Relaxed structures from a DFT study of CH3CH2CH2C adsorbed on Al-terminated Ni2Al3(10-11)

They can include metastable forms and reference structures, such as a clean host or a free molecule. Learned potentials proposed many of the starting structures, and made any amorphous part.

A slab (Al60C4H7Ni30), relaxed in rev-vdW-DF2 with the first 50 atoms held:
101
Lattice="11.7163 0 0 -5.5533 10.3166 0 0 0 27.5" pbc="T T F"
Al 5.361 1.13 6
Al 1.908 3.193 6
Al -1.546 5.256 6
Al 6.716 7.32 6
Al 3.262 9.383 6
Al 2.685 0.572 6.108
Al 8.154 1.882 6.054
Al -0.769 2.635 6.108
Al 4.7 3.946 6.054
Al 7.493 4.698 6.108
Al 1.246 6.009 6.054
Al 4.039 6.762 6.108
Al -2.208 8.072 6.054
Al 0.585 8.825 6.108
Al 6.055 10.136 6.054
Ni 9.837 0.777 7.418
Ni 6.383 2.841 7.418
Ni 2.929 4.904 7.418
Ni -0.524 6.967 7.418
Ni -3.978 9.031 7.418
Ni 7.162 0.221 7.528
Ni 3.708 2.284 7.528
Ni 0.254 4.348 7.528
Ni -3.2 6.411 7.528
Ni 5.063 8.474 7.528
Al 2.598 0.427 8.839
Al -0.856 2.49 8.839
Al 7.407 4.553 8.839
Al 3.953 6.617 8.839
Al 0.499 8.68 8.839
Al 5.391 1.179 8.892
Al 8.184 1.932 8.946
Al 1.937 3.243 8.892
Al 4.73 3.995 8.946
Al -1.517 5.306 8.892
Al 1.276 6.059 8.946
Al 6.746 7.369 8.892
Al -2.178 8.122 8.946
Al 3.292 9.433 8.892
Al 6.085 10.185 8.946
Ni 7.074 0.074 10.257
Ni 3.62 2.138 10.257
Ni 0.166 4.201 10.257
Ni -3.287 6.264 10.257
Ni 4.975 8.328 10.257
Ni 0.945 1.582 10.366
Ni 9.207 3.645 10.366
Ni 5.753 5.708 10.366
Ni 2.299 7.771 10.366
Ni -1.155 9.835 10.366
Al 8.11 1.796 11.641
Al 4.649 3.855 11.641
Al 1.191 5.92 11.641
Al -2.264 7.993 11.64
Al 2.617 0.449 11.713
Al -0.844 2.519 11.715
Al 7.421 4.568 11.71
Al 3.971 6.648 11.72
Al 0.505 8.7 11.709
Al 6.002 10.046 11.651
Al 5.418 1.217 11.767
Al 1.959 3.279 11.77
Al -1.497 5.348 11.767
Al 6.763 7.404 11.791
Al 3.315 9.467 11.782
Ni 9.894 0.87 13.236
Ni 0.836 1.4 13.216
Ni 9.081 3.474 13.203
Ni 5.637 5.516 13.17
Ni 2.184 7.577 13.169
Ni -3.925 9.125 13.237
Ni -1.245 9.643 13.201
Ni 6.452 2.904 13.274
Ni 2.968 4.968 13.284
Ni -0.501 7.058 13.273
Al 8.027 1.578 14.435
Al 4.556 3.666 14.424
Al 1.068 5.75 14.422
Al -2.415 7.816 14.432
Al 5.917 9.906 14.444
Al 2.731 0.612 14.475
Al 5.369 1.095 14.471
Al -0.755 2.694 14.48
Al 1.89 3.165 14.487
Al 7.494 4.787 14.483
Al -1.578 5.246 14.47
Al 4.042 6.765 14.46
Al 6.632 7.344 14.504
Al 0.665 8.868 14.482
Al 3.33 9.315 14.485
C 4.978 8.317 15.419
C 4.972 8.387 16.972
H 11.422 0.033 17.112
H -4.69 9.013 17.233
H 3.977 8.701 17.345
H 5.142 7.383 17.407
C 6.021 9.341 17.554
C 5.969 9.447 19.076
H 4.983 9.804 19.413
H 6.147 8.466 19.542
H -4.987 10.143 19.458

A slab (Al60C4H7Ni30), relaxed in rev-vdW-DF2 with the first 50 atoms held:
101
Lattice="11.7163 0 0 -5.5533 10.3166 0 0 0 27.5" pbc="T T F"
Al 5.361 1.13 6
Al 1.908 3.193 6
Al -1.546 5.256 6
Al 6.716 7.32 6
Al 3.262 9.383 6
Al 2.685 0.572 6.108
Al 8.154 1.882 6.054
Al -0.769 2.635 6.108
Al 4.7 3.946 6.054
Al 7.493 4.698 6.108
Al 1.246 6.009 6.054
Al 4.039 6.762 6.108
Al -2.208 8.072 6.054
Al 0.585 8.825 6.108
Al 6.055 10.136 6.054
Ni 9.837 0.777 7.418
Ni 6.383 2.841 7.418
Ni 2.929 4.904 7.418
Ni -0.524 6.967 7.418
Ni -3.978 9.031 7.418
Ni 7.162 0.221 7.528
Ni 3.708 2.284 7.528
Ni 0.254 4.348 7.528
Ni -3.2 6.411 7.528
Ni 5.063 8.474 7.528
Al 2.598 0.427 8.839
Al -0.856 2.49 8.839
Al 7.407 4.553 8.839
Al 3.953 6.617 8.839
Al 0.499 8.68 8.839
Al 5.391 1.179 8.892
Al 8.184 1.932 8.946
Al 1.937 3.243 8.892
Al 4.73 3.995 8.946
Al -1.517 5.306 8.892
Al 1.276 6.059 8.946
Al 6.746 7.369 8.892
Al -2.178 8.122 8.946
Al 3.292 9.433 8.892
Al 6.085 10.185 8.946
Ni 7.074 0.074 10.257
Ni 3.62 2.138 10.257
Ni 0.166 4.201 10.257
Ni -3.287 6.264 10.257
Ni 4.975 8.328 10.257
Ni 0.945 1.582 10.366
Ni 9.207 3.645 10.366
Ni 5.753 5.708 10.366
Ni 2.299 7.771 10.366
Ni -1.155 9.835 10.366
Al 8.103 1.791 11.64
Al 4.645 3.858 11.641
Al 1.192 5.929 11.641
Al 6.011 10.049 11.641
Al 2.61 0.456 11.714
Al -0.84 2.505 11.711
Al 7.425 4.583 11.717
Al 3.96 6.638 11.711
Al -2.26 7.984 11.651
Al 0.519 8.704 11.714
Al 5.414 1.218 11.769
Al 1.957 3.284 11.767
Al -1.498 5.341 11.787
Al 6.768 7.402 11.787
Al 3.319 9.469 11.767
Ni 0.818 1.41 13.203
Ni 9.09 3.453 13.168
Ni 5.641 5.514 13.169
Ni -0.467 7.06 13.235
Ni 2.209 7.579 13.203
Ni -3.923 9.124 13.236
Ni -1.261 9.656 13.213
Ni 9.906 0.839 13.273
Ni 6.424 2.908 13.285
Ni 2.953 4.994 13.274
Al 8.011 1.602 14.421
Al 4.522 3.686 14.422
Al 1.042 5.754 14.436
Al -2.34 7.848 14.437
Al 5.927 9.832 14.436
Al 2.7 0.629 14.48
Al 5.346 1.104 14.485
Al -0.77 2.723 14.484
Al 1.874 3.181 14.47
Al 7.502 4.71 14.457
Al -1.631 5.281 14.493
Al 4.119 6.803 14.484
Al 6.781 7.255 14.495
Al 0.629 8.864 14.48
Al 3.268 9.348 14.47
C -3.274 6.28 15.413
C -3.236 6.331 16.965
H 8.349 4.2 17.284
H 6.785 5.037 17.299
H -2.191 6.412 17.328
H -3.744 7.242 17.34
C 7.836 5.114 17.639
C 7.88 5.171 19.163
H -2.798 5.218 19.525
H 7.354 6.062 19.539
H 7.407 4.286 19.613

A slab (Al60C4H7Ni30), relaxed in rev-vdW-DF2 with the first 50 atoms held:
101
Lattice="11.7163 0 0 -5.5533 10.3166 0 0 0 27.5" pbc="T T F"
Al 5.361 1.13 6
Al 1.908 3.193 6
Al -1.546 5.256 6
Al 6.716 7.32 6
Al 3.262 9.383 6
Al 2.685 0.572 6.108
Al 8.154 1.882 6.054
Al -0.769 2.635 6.108
Al 4.7 3.946 6.054
Al 7.493 4.698 6.108
Al 1.246 6.009 6.054
Al 4.039 6.762 6.108
Al -2.208 8.072 6.054
Al 0.585 8.825 6.108
Al 6.055 10.136 6.054
Ni 9.837 0.777 7.418
Ni 6.383 2.841 7.418
Ni 2.929 4.904 7.418
Ni -0.524 6.967 7.418
Ni -3.978 9.031 7.418
Ni 7.162 0.221 7.528
Ni 3.708 2.284 7.528
Ni 0.254 4.348 7.528
Ni -3.2 6.411 7.528
Ni 5.063 8.474 7.528
Al 2.598 0.427 8.839
Al -0.856 2.49 8.839
Al 7.407 4.553 8.839
Al 3.953 6.617 8.839
Al 0.499 8.68 8.839
Al 5.391 1.179 8.892
Al 8.184 1.932 8.946
Al 1.937 3.243 8.892
Al 4.73 3.995 8.946
Al -1.517 5.306 8.892
Al 1.276 6.059 8.946
Al 6.746 7.369 8.892
Al -2.178 8.122 8.946
Al 3.292 9.433 8.892
Al 6.085 10.185 8.946
Ni 7.074 0.074 10.257
Ni 3.62 2.138 10.257
Ni 0.166 4.201 10.257
Ni -3.287 6.264 10.257
Ni 4.975 8.328 10.257
Ni 0.945 1.582 10.366
Ni 9.207 3.645 10.366
Ni 5.753 5.708 10.366
Ni 2.299 7.771 10.366
Ni -1.155 9.835 10.366
Al 4.657 3.858 11.64
Al 1.195 5.918 11.641
Al -2.262 7.984 11.642
Al 6 10.055 11.641
Al 2.604 0.447 11.71
Al 8.1 1.794 11.651
Al -0.835 2.515 11.715
Al 7.418 4.581 11.713
Al 3.967 6.631 11.709
Al 0.517 8.711 11.72
Al 5.413 1.212 11.791
Al 1.965 3.28 11.767
Al -1.495 5.343 11.77
Al 6.766 7.411 11.768
Al 3.312 9.47 11.782
Ni 9.892 0.871 13.236
Ni 0.854 1.39 13.203
Ni 6.441 2.932 13.236
Ni 9.099 3.464 13.215
Ni 5.627 5.538 13.201
Ni 2.183 7.579 13.169
Ni -1.269 9.641 13.17
Ni 2.999 4.968 13.273
Ni -0.486 7.032 13.284
Ni -3.955 9.121 13.274
Al 8.018 1.654 14.443
Al 4.573 3.642 14.432
Al 1.103 5.73 14.423
Al -2.385 7.813 14.424
Al 5.847 9.879 14.435
Al 2.763 0.615 14.483
Al 5.423 1.067 14.505
Al -0.725 2.675 14.48
Al 1.912 3.161 14.47
Al 7.507 4.758 14.475
Al -1.562 5.227 14.486
Al 4.04 6.853 14.482
Al 6.682 7.31 14.471
Al 0.588 8.83 14.461
Al 3.17 9.412 14.484
C 7.064 0.074 15.418
C 7.135 0.108 16.972
H 8.359 1.885 17.103
H 6.619 2.192 17.23
H 2.364 9.732 17.341
H 0.635 10.055 17.412
C 7.418 1.498 17.55
C 7.541 1.512 19.071
H 8.356 0.852 19.406
H 7.748 2.523 19.449
H 6.61 1.161 19.541

A slab (Al60C4H7Ni30), relaxed in rev-vdW-DF2 with the first 50 atoms held:
101
Lattice="11.7163 0 0 -5.5533 10.3166 0 0 0 27.5" pbc="T T F"
Al 5.361 1.13 6
Al 1.908 3.193 6
Al -1.546 5.256 6
Al 6.716 7.32 6
Al 3.262 9.383 6
Al 2.685 0.572 6.108
Al 8.154 1.882 6.054
Al -0.769 2.635 6.108
Al 4.7 3.946 6.054
Al 7.493 4.698 6.108
Al 1.246 6.009 6.054
Al 4.039 6.762 6.108
Al -2.208 8.072 6.054
Al 0.585 8.825 6.108
Al 6.055 10.136 6.054
Ni 9.837 0.777 7.418
Ni 6.383 2.841 7.418
Ni 2.929 4.904 7.418
Ni -0.524 6.967 7.418
Ni -3.978 9.031 7.418
Ni 7.162 0.221 7.528
Ni 3.708 2.284 7.528
Ni 0.254 4.348 7.528
Ni -3.2 6.411 7.528
Ni 5.063 8.474 7.528
Al 2.598 0.427 8.839
Al -0.856 2.49 8.839
Al 7.407 4.553 8.839
Al 3.953 6.617 8.839
Al 0.499 8.68 8.839
Al 5.391 1.179 8.892
Al 8.184 1.932 8.946
Al 1.937 3.243 8.892
Al 4.73 3.995 8.946
Al -1.517 5.306 8.892
Al 1.276 6.059 8.946
Al 6.746 7.369 8.892
Al -2.178 8.122 8.946
Al 3.292 9.433 8.892
Al 6.085 10.185 8.946
Ni 7.074 0.074 10.257
Ni 3.62 2.138 10.257
Ni 0.166 4.201 10.257
Ni -3.287 6.264 10.257
Ni 4.975 8.328 10.257
Ni 0.945 1.582 10.366
Ni 9.207 3.645 10.366
Ni 5.753 5.708 10.366
Ni 2.299 7.771 10.366
Ni -1.155 9.835 10.366
Al 4.656 3.859 11.641
Al 1.195 5.918 11.641
Al -2.263 7.984 11.641
Al 6 10.055 11.641
Al 2.605 0.448 11.711
Al 8.101 1.794 11.651
Al -0.836 2.514 11.714
Al 7.418 4.582 11.714
Al 3.968 6.632 11.711
Al 0.517 8.71 11.717
Al 5.414 1.212 11.788
Al 1.965 3.279 11.767
Al -1.494 5.344 11.769
Al 6.765 7.411 11.767
Al 3.31 9.468 11.786
Ni 9.894 0.87 13.235
Ni 0.854 1.389 13.203
Ni 6.439 2.935 13.236
Ni 9.101 3.467 13.213
Ni 5.627 5.537 13.203
Ni 2.182 7.58 13.168
Ni -1.267 9.64 13.169
Ni 2.998 4.966 13.273
Ni -0.484 7.035 13.284
Ni -3.956 9.12 13.274
Al 8.021 1.659 14.438
Al 4.573 3.644 14.436
Al 1.103 5.729 14.422
Al -2.386 7.812 14.421
Al 5.849 9.88 14.436
Al 2.763 0.613 14.484
Al 5.424 1.067 14.496
Al -0.726 2.675 14.48
Al 1.913 3.158 14.47
Al 7.508 4.755 14.48
Al -1.561 5.231 14.486
Al 4.039 6.851 14.484
Al 6.682 7.308 14.47
Al 0.594 8.838 14.456
Al 3.175 9.409 14.493
C 7.083 0.093 15.413
C 7.117 0.139 16.965
H 8.159 0.077 17.336
H 6.733 1.111 17.337
H 1.137 8.362 17.274
H -0.297 9.407 17.287
C 0.753 9.338 17.632
C 0.799 9.379 19.157
H 5.95 0.015 19.535
H 1.833 9.284 19.522
H 0.208 8.565 19.599

A slab (Al60C4H7Ni30), relaxed in rev-vdW-DF2 with the first 50 atoms held:
101
Lattice="11.7163 0 0 -5.5533 10.3166 0 0 0 27.5" pbc="T T F"
Al 5.361 1.13 6
Al 1.908 3.193 6
Al -1.546 5.256 6
Al 6.716 7.32 6
Al 3.262 9.383 6
Al 2.685 0.572 6.108
Al 8.154 1.882 6.054
Al -0.769 2.635 6.108
Al 4.7 3.946 6.054
Al 7.493 4.698 6.108
Al 1.246 6.009 6.054
Al 4.039 6.762 6.108
Al -2.208 8.072 6.054
Al 0.585 8.825 6.108
Al 6.055 10.136 6.054
Ni 9.837 0.777 7.418
Ni 6.383 2.841 7.418
Ni 2.929 4.904 7.418
Ni -0.524 6.967 7.418
Ni -3.978 9.031 7.418
Ni 7.162 0.221 7.528
Ni 3.708 2.284 7.528
Ni 0.254 4.348 7.528
Ni -3.2 6.411 7.528
Ni 5.063 8.474 7.528
Al 2.598 0.427 8.839
Al -0.856 2.49 8.839
Al 7.407 4.553 8.839
Al 3.953 6.617 8.839
Al 0.499 8.68 8.839
Al 5.391 1.179 8.892
Al 8.184 1.932 8.946
Al 1.937 3.243 8.892
Al 4.73 3.995 8.946
Al -1.517 5.306 8.892
Al 1.276 6.059 8.946
Al 6.746 7.369 8.892
Al -2.178 8.122 8.946
Al 3.292 9.433 8.892
Al 6.085 10.185 8.946
Ni 7.074 0.074 10.257
Ni 3.62 2.138 10.257
Ni 0.166 4.201 10.257
Ni -3.287 6.264 10.257
Ni 4.975 8.328 10.257
Ni 0.945 1.582 10.366
Ni 9.207 3.645 10.366
Ni 5.753 5.708 10.366
Ni 2.299 7.771 10.366
Ni -1.155 9.835 10.366
Al 8.096 1.803 11.642
Al 1.203 5.921 11.643
Al -2.259 7.98 11.641
Al 5.998 10.047 11.64
Al 2.612 0.451 11.71
Al -0.849 2.51 11.708
Al 4.646 3.855 11.655
Al 7.424 4.575 11.712
Al 3.964 6.644 11.713
Al 0.514 8.695 11.71
Al 5.407 1.215 11.793
Al 1.96 3.275 11.788
Al -1.489 5.343 11.767
Al 6.768 7.406 11.77
Al 3.311 9.475 11.767
Ni 0.83 1.389 13.167
Ni 6.434 2.936 13.243
Ni 9.12 3.455 13.197
Ni 2.989 4.995 13.243
Ni 5.644 5.525 13.215
Ni 2.173 7.604 13.201
Ni -1.27 9.641 13.168
Ni 9.861 0.869 13.273
Ni -0.454 7.03 13.274
Ni -3.939 9.096 13.283
Al 2.697 0.59 14.433
Al 7.952 1.634 14.435
Al 1.124 5.71 14.438
Al -2.351 7.793 14.422
Al 5.877 9.875 14.421
Al 5.284 1.152 14.507
Al -0.689 2.678 14.482
Al 1.974 3.131 14.496
Al 4.562 3.716 14.462
Al 7.545 4.742 14.47
Al -1.535 5.221 14.471
Al 4.055 6.828 14.472
Al 6.7 7.292 14.486
Al 0.585 8.912 14.485
Al 3.227 9.377 14.47
C 3.629 2.132 15.429
H 5.024 4.514 16.654
C 3.565 2.044 16.985
H 3.447 0.987 17.291
H 5.701 2.146 17.345
H 2.659 2.557 17.364
C 4.777 2.609 17.739
C 4.892 4.127 17.686
H 3.99 4.613 18.09
H 5.766 4.491 18.247
H 4.705 2.298 18.796
